Relaxed structures from a DFT study of these cases:
- a regular Si-Si bond with added H and Cl near the interface of Si4O5N2 on Si(001)
- a regular Si-Si bond near the interface of Si4O5N2 on Si(001)

They can include metastable forms and reference structures, such as a clean host or a free molecule. Learned potentials proposed many of the starting structures, and made any amorphous part.

A periodic cell (ClH7N22O54Si154, charge +2), relaxed in r2SCAN:
238
Lattice="11.5491 0 0 0 11.5491 0 -0.5436 -0.5228 28.8671" pbc="T T T"
O 10.917 7.298 0.17
O 0.401 11.344 0.327
O 3.315 11.325 0.357
Si 10.303 11.419 0.492
Si 2.203 3.549 0.637
Si 9.299 3.849 0.571
O 5.165 6.017 0.603
Si 4.962 11.258 0.619
Si 4.592 7.531 0.651
Si 5.207 3.277 0.809
Si 9.469 7.443 0.996
Si 2.288 7.579 1.007
Si 1.852 11.345 1.13
Si 9.565 1.789 1.821
O 5.572 8.072 1.841
Si 5.484 5.227 2.04
Si 1.801 5.518 2.028
Si 9.55 9.573 1.966
Si 5.503 1.461 2.145
Si 1.84 1.83 2.247
Si 9.382 5.518 2.239
Si 5.545 9.657 2.299
Si 1.824 9.401 2.389
Si 7.597 1.712 3.271
Si 11.358 1.852 3.415
Si 11.411 5.545 3.423
Si 7.398 5.593 3.424
Si 7.625 9.648 3.401
Si 3.656 5.538 3.502
Si 11.339 9.453 3.511
Si 3.709 1.712 3.627
Si 3.692 9.551 3.744
Si 7.508 3.642 4.744
Si 7.508 7.601 4.709
Si 7.596 -0.073 4.832
Si 11.37 7.488 4.811
Si 11.374 11.437 4.795
Si 3.709 3.673 4.924
Si 11.388 3.698 4.868
Si 3.711 7.49 4.877
Si 3.658 11.431 5.06
Si 9.418 7.519 6.13
Si 1.758 3.669 6.238
Si 5.656 3.656 6.219
Si 9.427 3.69 6.165
Si 1.748 7.519 6.183
Si 5.652 7.538 6.183
Si 5.673 11.415 6.231
Si 9.486 11.432 6.202
Si 1.681 11.423 6.258
Si 9.435 5.619 7.538
Si 1.73 9.456 7.536
Si 9.46 9.46 7.506
Si 1.742 1.77 7.617
Si 5.641 1.758 7.605
Si 9.471 1.788 7.572
Si 1.757 5.614 7.577
Si 5.656 5.611 7.554
Si 5.629 9.462 7.55
Si 3.696 1.739 8.926
Si 7.56 1.749 8.946
Si 3.71 5.617 8.916
Si 7.548 5.614 8.944
Si 11.367 5.619 8.922
Si 3.668 9.475 8.872
Si 7.551 9.46 8.9
Si 11.372 9.466 8.895
Si 11.379 1.765 8.953
Si -0.156 -0.178 10.292
Si 3.678 -0.186 10.278
Si 7.546 -0.185 10.292
Si -0.156 3.683 10.285
Si 3.697 3.666 10.262
Si 7.543 3.677 10.281
Si -0.155 7.571 10.266
Si 3.675 7.574 10.255
Si 7.546 7.558 10.279
Si 5.6 -0.175 11.636
Si 1.781 3.64 11.635
Si 9.467 3.628 11.622
Si 5.615 3.672 11.63
Si 5.599 7.638 11.616
Si 9.482 7.584 11.628
Si 1.774 -0.191 11.669
Si 9.472 -0.202 11.653
Si 1.761 7.545 11.655
Si 9.523 5.601 12.852
Si 5.541 5.673 12.861
Si 1.756 1.727 13.041
Si 5.585 1.735 12.999
Si 9.431 1.709 13.011
Si 1.766 5.571 12.957
Si 1.813 9.452 13.068
Si 5.657 9.523 13.083
Si 9.479 9.468 13.073
Si 7.546 5.756 14.038
Si -0.173 5.428 14.297
Si 3.683 5.66 14.33
Si -0.204 1.602 14.381
Si 7.497 1.7 14.382
Si 3.694 1.774 14.412
Si -0.125 9.358 14.426
Si 3.745 9.494 14.473
Si 7.587 9.62 14.515
Si 7.317 3.84 15.273
Si -0.009 7.332 15.62
Si 7.593 7.537 15.562
Si 11.192 3.487 15.737
Si 3.653 3.748 15.728
Si 3.74 -0.111 15.831
Si 3.838 7.536 15.798
Si -0.176 11.259 15.819
Si 7.627 -0.023 16.073
Si 9.044 3.845 16.757
Si 5.635 4.45 16.804
Si 9.54 7.073 16.788
Si 5.839 6.805 16.924
H 1.701 1.634 16.956
Si 1.634 3.874 16.967
H 1.332 5.436 16.971
Si 1.743 0.128 17.06
Si 1.922 7.103 17.11
Si 5.577 -0.036 17.344
N 9.313 5.409 17.403
Si 9.693 -0.048 17.5
O 8.303 2.744 17.779
O 1.318 8.149 18.215
O 5.343 10.129 18.247
O 6.063 3.969 18.341
N 5.64 1.365 18.437
N 9.751 7.626 18.426
O 10.259 1.112 18.544
O 1.824 3.48 18.518
Cl 3.283 6.025 18.541
O 6.376 6.993 18.456
O 9.468 10.225 18.469
Si 6.902 2.603 18.621
Si 9.687 5.995 18.958
Si 1.826 -0.02 19.438
O 11.132 5.453 19.444
Si 9.376 8.933 19.443
N 3.549 -0.059 19.634
Si 4.417 9.986 19.608
O 3.375 8.753 19.665
Si 4.529 1.359 19.811
Si 1.769 8.474 19.752
Si 7.138 7.066 19.888
N 1.011 1.465 20.05
N 7.791 8.67 20.039
Si 10.831 1.322 20.077
O 7.411 2.326 20.117
Si 1.882 3.014 20.075
N 8.475 5.913 20.131
N 1.153 10.067 20.143
N 3.463 2.549 20.59
O 1.28 7.171 20.664
O 7.555 -0.286 20.819
Si 0.433 5.731 20.805
O 10.359 9.035 20.78
O 10.122 2.53 20.898
O 1.326 4.328 20.944
H 6.106 6.826 20.897
O 5.413 9.742 20.853
O 10.511 0.009 20.953
Si 7.019 9.76 21.097
Si -0.162 10.233 21.238
Si 7.047 1.199 21.253
N 5.365 1.198 21.353
Si 9.008 5.651 21.743
N 10.745 5.875 22.029
H 2.907 0.541 22.108
Si 3.879 1.637 22.096
Si 9.245 2.687 22.282
O 8.613 4.17 22.255
O 7.989 1.667 22.477
O 8.094 6.713 22.554
O 7.329 9.291 22.629
O 0.464 10.414 22.73
Si 7.233 7.831 23.329
O 5.644 7.445 23.372
O 10.19 2.446 23.561
O 3.952 2.064 23.669
H 1.262 4.736 23.744
Si 10.965 6.172 23.718
O 10.808 7.757 24.073
Si 0.995 10.915 24.203
H 7.077 4.388 24.334
N 0.865 5.472 24.315
O 3.227 8.108 24.348
O 2.514 -0.059 24.378
O 9.653 5.546 24.463
O 0.071 0.588 24.704
Si 4.707 7.524 24.688
Si 3.581 1.044 24.924
N 7.84 7.752 24.932
Si 10.478 1.69 24.956
N 7.114 4.955 25.171
N 0.879 9.499 25.152
Si 8.389 6.089 25.32
Si 10.907 8.765 25.346
O 4.914 0.274 25.432
O 4.601 6.037 25.374
O 9.791 9.928 25.43
O 9.194 0.939 25.601
Si 2.198 8.516 25.556
N 5.382 8.625 25.83
O 10.957 2.823 25.992
Si 1.354 5.562 25.968
Si 7.064 8.835 26.043
N 7.276 10.556 26.034
O 3.03 1.95 26.149
Si 5.735 5.155 26.16
O 1.815 7.089 26.231
Si 8.902 11.028 26.234
O 2.48 4.48 26.406
Si 5.939 -0.075 26.652
O 10.874 7.927 26.727
O 2.96 9.388 26.677
N 5.101 3.679 26.793
Si 3.408 3.293 27.004
N 0.015 5.272 27.023
N 8.871 6.153 26.951
Si 4.458 9.107 27.175
O 6.501 1.301 27.306
Si -0.396 3.638 27.357
O 6.29 6.035 27.423
Si 10.46 6.522 27.426
O 7.455 8.385 27.565
O 9.239 11.025 27.833
Si 6.091 2.759 27.91
Si 7.624 6.796 27.944
N 5.106 10.545 27.89
O 0.727 2.831 28.192
O 4.386 7.9 28.235
O 9.917 3.625 28.371
O 7.442 3.449 28.476
H 1.216 7.31 28.526
N 3.199 2.984 28.733

A periodic cell (ClH7N22O54Si154), relaxed in r2SCAN:
238
Lattice="11.5491 0 0 0 11.5491 0 -0.5436 -0.5228 28.8671" pbc="T T T"
O 10.907 7.292 0.172
O 3.304 11.333 0.325
O 0.396 11.359 0.3
Si 10.302 11.42 0.504
Si 9.294 3.842 0.563
O 5.143 6.026 0.591
Si 4.946 11.256 0.627
Si 2.192 3.562 0.666
Si 4.569 7.538 0.652
Si 5.189 3.282 0.831
Si 9.463 7.453 1.011
Si 2.27 7.59 1.012
Si 1.846 11.358 1.12
Si 9.561 1.792 1.811
O 5.555 8.074 1.836
Si 5.47 5.237 2.034
Si 1.793 5.531 2.023
Si 9.555 9.584 1.963
Si 5.487 1.457 2.139
Si 1.839 1.829 2.239
Si 9.381 5.515 2.224
Si 5.536 9.665 2.283
Si 1.82 9.427 2.373
Si 7.586 1.724 3.263
Si 11.353 1.862 3.412
Si 7.391 5.605 3.41
Si 11.405 5.562 3.423
Si 7.618 9.657 3.386
Si 3.65 5.565 3.503
Si 11.343 9.459 3.51
Si 3.7 1.727 3.634
Si 3.69 9.571 3.734
Si 7.499 3.654 4.731
Si 7.502 7.612 4.695
Si 7.586 -0.064 4.816
Si 11.362 7.502 4.804
Si 11.368 11.45 4.779
Si 3.702 3.692 4.913
Si 11.383 3.708 4.856
Si 3.7 7.518 4.866
Si 3.645 11.449 5.051
Si 9.414 7.537 6.122
Si 9.484 -0.105 6.186
Si 1.75 3.689 6.234
Si 5.647 3.68 6.212
Si 9.42 3.708 6.156
Si 1.74 7.539 6.18
Si 5.643 7.562 6.171
Si 5.662 11.431 6.219
Si 1.671 -0.111 6.251
Si 5.653 5.639 7.542
Si 9.428 5.64 7.529
Si 1.715 9.477 7.531
Si 5.623 9.482 7.544
Si 9.456 9.477 7.499
Si 1.731 1.786 7.607
Si 5.632 1.775 7.587
Si 9.466 1.798 7.557
Si 1.751 5.636 7.572
Si 3.686 1.76 8.915
Si 7.551 1.769 8.924
Si 3.705 5.646 8.908
Si 11.36 5.644 8.919
Si 7.542 5.651 8.93
Si 3.656 9.499 8.866
Si 7.549 9.486 8.892
Si 11.365 9.488 8.899
Si 11.371 1.786 8.951
Si 3.696 3.69 10.248
Si 7.541 3.703 10.24
Si -0.164 -0.156 10.303
Si 3.67 -0.163 10.275
Si 7.539 -0.159 10.283
Si -0.167 3.707 10.28
Si -0.163 7.595 10.275
Si 3.667 7.604 10.256
Si 7.543 7.591 10.28
Si 5.595 -0.163 11.629
Si 1.779 3.677 11.62
Si 5.628 3.696 11.591
Si 9.441 3.672 11.597
Si 9.475 7.622 11.634
Si 5.593 7.667 11.609
Si 1.774 -0.167 11.68
Si 9.455 -0.153 11.656
Si 1.756 7.575 11.664
Si 9.504 5.629 12.849
Si 5.564 5.688 12.83
Si 1.759 1.773 13.032
Si 5.616 1.763 12.958
Si 9.418 1.773 13.003
Si 1.769 5.595 12.964
Si 1.815 9.479 13.093
Si 5.631 9.542 13.1
Si 9.461 9.517 13.076
Si 7.534 5.774 14.041
Si -0.192 5.472 14.273
Si 3.722 5.648 14.29
Si -0.216 1.736 14.357
Si 7.491 1.719 14.381
Si 3.735 1.818 14.35
Si -0.149 9.48 14.416
Si 3.739 9.498 14.527
Si 7.566 9.624 14.517
Si 7.34 3.857 15.283
Si -0.145 7.404 15.544
Si 7.548 7.541 15.595
Si 3.692 3.753 15.694
Si -0.192 -0.121 15.793
Si 3.735 -0.01 15.796
Si 11.223 3.588 15.778
Si 3.819 7.45 15.812
Si 7.613 -0.026 16.072
Si 9.051 3.851 16.774
Si 5.647 4.431 16.81
Si 9.491 7.07 16.802
Si 1.738 7.231 16.918
Si 1.738 0.385 17.004
H 1.704 1.937 16.968
Si 1.722 3.866 16.994
H 1.683 5.495 16.971
Si 5.81 6.778 16.952
Cl 1.862 9.458 17.042
Si 5.556 -0.051 17.321
N 9.311 5.411 17.443
Si 9.685 -0.024 17.491
O 8.293 2.742 17.795
O 5.311 10.091 18.202
O 6.039 3.933 18.357
N 9.797 7.621 18.434
O 9.507 10.221 18.448
N 5.642 1.321 18.457
O 6.29 6.961 18.512
O 1.51 7.275 18.535
O 10.233 1.12 18.568
Si 6.893 2.575 18.63
O 1.987 3.669 18.593
Si 9.72 5.996 18.983
Si 1.823 -0.042 19.35
Si 9.396 8.932 19.426
O 11.133 5.433 19.527
N 3.535 -0.13 19.626
Si 4.403 9.912 19.57
O 3.418 8.619 19.668
Si 4.528 1.287 19.819
Si 1.821 8.272 19.796
Si 7.141 7.059 19.894
N 1.027 1.482 20.012
N 7.802 8.664 20.002
N 1.167 9.946 20.011
Si 10.853 1.312 20.078
O 7.393 2.307 20.135
Si 1.915 3.018 20.089
N 8.482 5.919 20.14
N 3.481 2.497 20.606
O 7.572 -0.31 20.811
O 10.36 9.009 20.779
O 5.421 9.709 20.81
O 10.599 -0.033 20.928
O 10.12 2.486 20.928
Si 0.437 5.697 20.892
H 6.142 6.847 20.941
O 1.305 7.136 20.924
O 1.333 4.289 21.015
Si 7.022 9.737 21.068
Si -0.094 10.167 21.174
Si 7.042 1.164 21.256
N 5.362 1.12 21.367
Si 8.988 5.625 21.754
H 2.908 0.488 22.117
Si 3.878 1.584 22.102
N 10.713 5.825 22.074
O 8.571 4.139 22.24
Si 9.223 2.666 22.291
O 7.979 1.63 22.487
O 8.076 6.677 22.58
O 7.319 9.259 22.602
O 0.572 10.35 22.655
Si 7.217 7.812 23.33
O 5.627 7.434 23.376
O 10.152 2.467 23.587
O 3.94 2.042 23.665
Si 10.935 6.146 23.749
H 1.228 4.71 23.761
O 10.776 7.735 24.089
Si 1.003 10.881 24.154
N 0.845 5.456 24.328
O 3.214 8.097 24.344
O 2.505 -0.071 24.39
H 7.059 4.382 24.353
O 9.627 5.52 24.495
O 0.036 0.546 24.591
Si 4.693 7.519 24.696
Si 3.57 1.037 24.934
Si 10.488 1.669 24.946
N 7.82 7.751 24.934
N 0.863 9.483 25.128
N 7.09 4.955 25.185
Si 8.364 6.087 25.339
O 4.908 0.273 25.432
O 4.584 6.036 25.386
Si 10.892 8.753 25.352
O 9.777 9.916 25.438
Si 2.183 8.505 25.55
O 9.213 0.928 25.619
N 5.365 8.63 25.827
O 11.034 2.773 25.981
Si 1.338 5.551 25.978
Si 7.047 8.838 26.045
N 7.266 10.56 26.029
O 3.019 1.951 26.15
Si 5.715 5.153 26.18
O 1.8 7.08 26.226
Si 8.895 11.02 26.25
O 2.466 4.472 26.41
Si 5.928 -0.074 26.662
O 10.87 7.917 26.733
O 2.944 9.387 26.661
N 5.084 3.677 26.803
Si 3.392 3.289 27.026
N -0.008 5.256 27.019
N 8.853 6.163 26.963
Si 4.44 9.112 27.176
O 6.488 1.306 27.306
Si -0.398 3.612 27.351
O 6.278 6.044 27.428
Si 10.446 6.512 27.435
O 7.437 8.391 27.565
O 9.219 11.01 27.843
Si 6.069 2.758 27.933
N 5.093 10.547 27.885
Si 7.61 6.806 27.963
O 0.71 2.836 28.221
O 4.364 7.898 28.224
O 9.866 3.577 28.295
O 7.414 3.459 28.493
H 1.204 7.311 28.526
N 3.183 2.987 28.74

A periodic cell (ClH7N22O54Si154), relaxed in r2SCAN:
238
Lattice="11.5491 0 0 0 11.5491 0 -0.5436 -0.5228 28.8671" pbc="T T T"
O 10.912 7.291 0.169
O 0.396 11.35 0.296
O 3.306 11.324 0.322
Si 10.301 11.418 0.497
Si 2.198 3.556 0.65
Si 9.298 3.843 0.571
O 5.152 6.022 0.589
Si 4.573 7.532 0.65
Si 4.948 11.25 0.624
Si 5.202 3.282 0.823
Si 9.466 7.446 1.005
Si 2.272 7.585 1.009
Si 1.846 11.35 1.115
Si 9.56 1.788 1.809
O 5.554 8.069 1.837
Si 5.472 5.234 2.034
Si 1.789 5.523 2.014
Si 9.55 9.579 1.957
Si 5.488 1.455 2.131
Si 1.836 1.825 2.226
Si 9.372 5.515 2.229
Si 5.533 9.66 2.284
Si 1.816 9.42 2.372
Si 7.584 1.718 3.26
Si 11.352 1.858 3.407
Si 7.386 5.603 3.417
Si 11.4 5.557 3.422
Si 7.615 9.651 3.386
Si 3.645 5.556 3.496
Si 11.337 9.453 3.508
Si 3.697 1.723 3.621
Si 3.686 9.563 3.732
Si 7.495 3.647 4.731
Si 7.496 7.609 4.701
Si 7.582 -0.068 4.814
Si 11.352 7.496 4.807
Si 11.361 11.446 4.777
Si 3.697 3.684 4.907
Si 11.376 3.702 4.854
Si 3.694 7.508 4.862
Si 3.64 11.447 5.04
Si 9.405 7.531 6.133
Si 1.668 -0.114 6.243
Si 9.476 -0.108 6.188
Si 1.746 3.682 6.228
Si 5.64 3.669 6.209
Si 9.413 3.699 6.159
Si 1.734 7.53 6.177
Si 5.634 7.55 6.173
Si 5.654 11.425 6.211
Si 5.645 5.624 7.544
Si 9.416 5.628 7.537
Si 1.711 9.474 7.52
Si 5.608 9.477 7.533
Si 9.442 9.478 7.507
Si 1.726 1.78 7.603
Si 5.622 1.764 7.585
Si 9.453 1.792 7.566
Si 1.745 5.626 7.57
Si 3.679 1.751 8.915
Si 7.532 1.759 8.936
Si 11.368 1.778 8.947
Si 3.697 5.631 8.91
Si 7.527 5.629 8.943
Si 11.355 5.631 8.918
Si 3.647 9.494 8.86
Si 7.522 9.486 8.892
Si 11.365 9.486 8.891
Si 3.662 7.597 10.245
Si -0.166 -0.162 10.298
Si 3.66 -0.172 10.276
Si 7.505 -0.167 10.301
Si -0.172 3.693 10.283
Si 3.685 3.675 10.255
Si 7.512 3.681 10.271
Si -0.163 7.59 10.26
Si 7.523 7.586 10.268
Si 9.446 -0.185 11.636
Si 9.436 3.638 11.598
Si 1.772 3.656 11.629
Si 5.59 3.692 11.634
Si 9.465 7.617 11.598
Si 5.579 7.667 11.607
Si 1.772 -0.174 11.684
Si 5.556 -0.145 11.667
Si 1.756 7.558 11.651
Si 9.487 5.626 12.795
Si 5.529 5.704 12.853
Si 9.404 1.718 12.992
Si 5.534 1.775 13.039
Si 1.772 5.582 12.959
Si 1.748 1.755 13.057
Si 1.81 9.459 13.08
Si 5.626 9.536 13.106
Si 9.463 9.491 13.063
Si 7.535 5.792 14.003
Si -0.217 5.441 14.205
Si 3.694 5.694 14.338
Si -0.23 1.611 14.35
Si 7.476 1.713 14.369
Si -0.143 9.39 14.406
Si 3.646 1.839 14.492
Si 3.725 9.484 14.52
Si 7.575 9.637 14.502
Si 7.374 3.867 15.226
Si -0.117 7.326 15.54
Si 11.12 3.531 15.63
Si 7.566 7.556 15.555
Si -0.18 -0.263 15.815
Si 3.723 -0.093 15.841
Si 3.709 3.857 15.819
Si 3.761 7.517 15.877
Si 7.626 -0.014 16.062
H 0.715 3.674 16.569
Si 9.055 3.838 16.72
Si 5.748 4.472 16.757
Si 9.494 7.057 16.775
Si 5.831 6.821 16.917
H 1.714 1.677 17.047
Si 1.703 6.986 16.971
Si 1.736 0.183 17.056
Si 5.579 -0.034 17.319
N 9.32 5.392 17.41
Si 9.69 -0.047 17.486
Si 2.437 4.765 17.622
O 8.34 2.691 17.728
O 1.348 7.993 18.225
O 5.369 10.122 18.225
O 6.16 3.961 18.297
N 5.653 1.36 18.43
O 6.416 7.019 18.439
N 9.769 7.613 18.412
O 10.268 1.096 18.549
O 9.487 10.217 18.458
Si 6.946 2.575 18.583
O 1.829 3.583 18.578
Si 9.717 5.983 18.948
Cl 3.758 5.627 19.045
Si 1.846 -0.045 19.404
Si 9.402 8.922 19.424
O 11.152 5.443 19.471
N 3.569 -0.084 19.625
O 3.411 8.704 19.603
Si 4.436 9.959 19.572
Si 1.804 8.412 19.716
Si 4.546 1.34 19.802
Si 7.169 7.061 19.869
N 1.037 1.458 20.033
N 7.822 8.661 20.037
Si 10.859 1.305 20.066
O 7.453 2.296 20.085
Si 1.894 3.011 20.107
N 8.501 5.911 20.126
N 1.191 10.018 20.109
N 3.475 2.517 20.607
O 1.333 7.127 20.68
O 7.579 -0.305 20.813
Si 0.446 5.713 20.836
O 10.39 9.011 20.763
O 5.429 9.718 20.826
O 10.561 -0.017 20.941
O 10.151 2.505 20.903
H 6.134 6.819 20.876
O 1.318 4.299 21.02
Si 7.033 9.743 21.082
Si 7.074 1.185 21.228
Si -0.117 10.199 21.21
N 5.395 1.184 21.34
Si 9.016 5.647 21.737
N 10.747 5.878 22.041
H 2.966 0.478 22.112
Si 3.906 1.601 22.092
O 8.627 4.159 22.236
Si 9.26 2.678 22.272
O 8.006 1.657 22.46
O 8.087 6.695 22.553
O 7.324 9.276 22.62
O 0.51 10.381 22.705
Si 7.228 7.818 23.324
O 5.639 7.434 23.367
O 10.187 2.452 23.567
O 3.959 2.047 23.66
H 1.254 4.731 23.742
Si 10.959 6.167 23.729
O 10.801 7.751 24.083
Si 1 10.9 24.186
H 7.075 4.382 24.335
N 0.86 5.466 24.316
O 3.224 8.098 24.341
O 2.511 -0.061 24.38
O 9.645 5.538 24.464
O 0.057 0.568 24.662
Si 4.705 7.517 24.687
Si 3.582 1.041 24.925
N 7.834 7.748 24.926
Si 10.482 1.68 24.952
N 0.877 9.492 25.146
N 7.109 4.952 25.169
Si 8.383 6.086 25.324
O 4.912 0.267 25.428
O 4.599 6.03 25.37
Si 10.905 8.761 25.354
O 9.788 9.923 25.433
O 9.198 0.932 25.599
Si 2.197 8.508 25.551
N 5.378 8.621 25.823
O 10.983 2.803 25.987
Si 1.351 5.555 25.97
Si 7.059 8.833 26.038
N 7.271 10.555 26.024
O 3.029 1.954 26.141
Si 5.731 5.147 26.164
O 1.811 7.083 26.222
Si 8.897 11.024 26.241
O 2.479 4.475 26.399
Si 5.933 -0.08 26.658
O 10.876 7.923 26.732
O 2.962 9.386 26.661
N 5.098 3.675 26.792
N 8.869 6.156 26.949
Si 3.404 3.291 27.017
N 0.007 5.264 27.015
Si 4.456 9.103 27.175
O 6.491 1.3 27.301
Si -0.394 3.627 27.357
O 6.291 6.037 27.415
Si 10.457 6.516 27.431
O 7.454 8.384 27.556
O 9.224 11.021 27.834
Si 6.083 2.756 27.924
N 5.104 10.539 27.885
Si 7.623 6.797 27.95
O 0.731 2.832 28.191
O 4.377 7.888 28.221
O 9.904 3.611 28.347
O 7.441 3.448 28.465
H 1.209 7.309 28.522
N 3.195 2.988 28.732

A periodic cell (ClH7N22O54Si154, charge -1, net moment 1 μB), relaxed in r2SCAN:
238
Lattice="11.5491 0 0 0 11.5491 0 -0.5436 -0.5228 28.8671" pbc="T T T"
O 10.907 7.305 0.159
O 0.401 11.347 0.274
O 3.304 11.324 0.307
Si 10.307 11.421 0.492
Si 2.197 3.562 0.645
Si 9.294 3.847 0.572
O 5.152 6.026 0.579
Si 4.571 7.536 0.641
Si 4.946 11.258 0.622
Si 5.2 3.288 0.82
Si 9.464 7.453 1.006
Si 2.273 7.587 1.008
Si 1.846 11.351 1.106
Si 9.56 1.788 1.8
O 5.563 8.078 1.813
Si 5.472 5.239 2.028
Si 1.788 5.524 2.01
Si 9.551 9.587 1.954
Si 5.487 1.46 2.123
Si 1.835 1.827 2.216
Si 9.369 5.519 2.225
Si 5.538 9.665 2.277
Si 1.819 9.424 2.369
Si 7.584 1.72 3.249
Si 11.354 1.854 3.399
Si 7.383 5.606 3.412
Si 11.399 5.557 3.415
Si 7.617 9.652 3.382
Si 3.645 5.556 3.491
Si 11.339 9.452 3.505
Si 3.696 1.723 3.615
Si 3.691 9.562 3.727
Si 7.49 3.647 4.726
Si 7.498 7.608 4.701
Si 7.585 -0.066 4.81
Si 11.376 3.7 4.846
Si 11.354 7.493 4.804
Si 11.366 11.443 4.776
Si 3.697 3.683 4.903
Si 3.695 7.507 4.862
Si 3.646 11.445 5.04
Si 9.412 3.697 6.148
Si 9.408 7.523 6.128
Si 1.744 3.679 6.224
Si 5.641 3.669 6.208
Si 1.734 7.526 6.177
Si 5.637 7.547 6.173
Si 1.672 11.426 6.244
Si 5.661 11.422 6.215
Si 9.478 11.435 6.185
Si 5.645 5.619 7.543
Si 9.422 5.621 7.529
Si 1.712 9.464 7.524
Si 5.615 9.47 7.537
Si 9.446 9.467 7.496
Si 1.727 1.776 7.598
Si 5.629 1.765 7.586
Si 9.457 1.791 7.553
Si 1.744 5.62 7.567
Si 3.68 1.747 8.911
Si 7.545 1.758 8.933
Si 11.365 1.773 8.941
Si 3.697 5.625 8.91
Si 7.535 5.621 8.938
Si 11.356 5.622 8.918
Si 3.651 9.482 8.863
Si 7.538 9.468 8.892
Si 11.359 9.473 8.891
Si -0.175 -0.169 10.29
Si 3.663 -0.179 10.27
Si 7.53 -0.178 10.285
Si -0.168 3.686 10.285
Si 3.688 3.669 10.256
Si 7.531 3.679 10.276
Si -0.172 7.577 10.266
Si 3.662 7.584 10.253
Si 7.536 7.567 10.278
Si 5.583 -0.166 11.626
Si 9.453 -0.191 11.65
Si 1.773 3.645 11.629
Si 9.452 3.637 11.619
Si 5.601 3.679 11.624
Si 1.749 7.549 11.647
Si 5.586 7.646 11.606
Si 9.47 7.591 11.626
Si 1.761 -0.184 11.663
Si 9.509 5.607 12.858
Si 5.536 5.683 12.856
Si 1.746 1.734 13.043
Si 5.574 1.738 12.994
Si 9.417 1.717 13.014
Si 1.755 5.574 12.958
Si 1.799 9.458 13.062
Si 5.646 9.533 13.08
Si 9.466 9.477 13.075
Si 7.529 5.765 14.033
Si -0.184 5.44 14.29
Si 3.678 5.667 14.321
Si -0.218 1.615 14.377
Si 7.478 1.714 14.379
Si 3.687 1.781 14.41
Si -0.135 9.368 14.415
Si 3.734 9.492 14.468
Si 7.571 9.624 14.512
Si 7.312 3.852 15.278
Si -0.026 7.345 15.621
Si 7.578 7.542 15.569
Si 11.185 3.498 15.74
Si 3.652 3.757 15.725
Si -0.19 -0.28 15.814
Si 3.734 -0.109 15.824
Si 3.824 7.538 15.803
Si 7.618 -0.018 16.064
Si 9.04 3.858 16.744
Si 5.626 4.463 16.803
Si 9.526 7.089 16.767
Si 5.823 6.811 16.916
Si 1.735 0.135 17.046
H 1.703 1.641 16.979
Si 1.629 3.888 16.95
H 1.352 5.449 16.966
Si 1.896 7.128 17.078
Si 5.573 -0.029 17.327
N 9.301 5.422 17.404
Si 9.678 -0.035 17.482
O 8.305 2.759 17.791
O 1.317 8.171 18.211
O 5.344 10.144 18.259
N 5.638 1.372 18.437
O 6.053 3.978 18.35
N 9.743 7.64 18.422
O 10.251 1.119 18.547
O 1.807 3.493 18.513
O 6.353 7.009 18.462
O 9.463 10.248 18.48
Si 6.898 2.616 18.611
Cl 3.264 6.041 18.576
Si 9.68 6.01 18.941
Si 1.817 -0.009 19.415
O 11.122 5.466 19.445
Si 9.371 8.946 19.432
N 3.54 -0.045 19.639
Si 4.412 10.003 19.608
Si 1.765 8.484 19.741
O 3.371 8.771 19.685
Si 4.524 1.371 19.798
Si 7.131 7.078 19.876
N 7.785 8.683 20.037
Si 10.826 1.332 20.068
N 1.005 1.477 20.05
O 7.401 2.339 20.117
Si 1.873 3.028 20.06
N 8.471 5.928 20.126
N 1.147 10.079 20.139
N 3.455 2.562 20.584
O 1.267 7.19 20.669
O 7.549 -0.274 20.826
Si 0.429 5.745 20.796
O 10.348 9.05 20.78
O 10.116 2.539 20.897
O 1.318 4.339 20.945
H 6.114 6.84 20.901
O 5.406 9.759 20.86
O 10.508 0.026 20.96
Si 7.013 9.77 21.091
Si 7.036 1.213 21.245
Si -0.166 10.245 21.227
N 5.356 1.21 21.349
Si 9.004 5.663 21.731
N 10.739 5.883 22.024
H 2.894 0.552 22.102
Si 3.866 1.646 22.083
O 8.609 4.182 22.25
Si 9.236 2.698 22.275
O 7.977 1.682 22.474
O 8.091 6.72 22.552
O 7.322 9.299 22.626
O 0.46 10.42 22.723
Si 7.228 7.838 23.323
O 5.639 7.45 23.363
O 10.175 2.455 23.559
O 3.94 2.074 23.657
H 1.256 4.749 23.729
Si 10.957 6.179 23.712
O 10.803 7.766 24.064
Si 0.988 10.924 24.195
H 7.073 4.402 24.322
N 0.856 5.478 24.305
O 3.222 8.108 24.332
O 2.504 -0.046 24.369
O 9.645 5.557 24.456
O 0.061 0.597 24.691
Si 4.703 7.528 24.682
Si 3.575 1.058 24.918
N 7.833 7.763 24.924
Si 10.469 1.699 24.955
N 0.873 9.505 25.139
N 7.107 4.966 25.159
Si 8.381 6.1 25.318
Si 10.899 8.773 25.339
O 4.907 0.281 25.415
O 4.598 6.04 25.36
O 9.785 9.938 25.416
Si 2.194 8.521 25.541
O 9.186 0.942 25.592
N 5.374 8.631 25.818
O 10.954 2.831 25.984
Si 1.346 5.566 25.962
Si 7.054 8.843 26.037
N 7.266 10.564 26.017
O 3.024 1.966 26.136
Si 5.73 5.157 26.158
O 1.806 7.095 26.21
Si 8.892 11.032 26.235
O 2.477 4.487 26.385
Si 5.925 -0.071 26.65
O 2.959 9.401 26.647
O 10.867 7.933 26.715
N 5.096 3.685 26.783
N 8.866 6.166 26.942
Si 3.401 3.303 27.013
N 0.005 5.279 27.007
Si 4.45 9.113 27.171
O 6.485 1.31 27.287
Si -0.398 3.643 27.359
O 6.291 6.048 27.405
Si 10.453 6.528 27.425
O 7.449 8.392 27.553
O 9.227 11.023 27.824
Si 6.081 2.764 27.921
N 5.1 10.547 27.876
Si 7.622 6.805 27.95
O 0.736 2.846 28.174
O 4.362 7.889 28.203
O 7.447 3.451 28.446
O 9.908 3.632 28.355
H 1.21 7.315 28.521
N 3.194 2.997 28.723
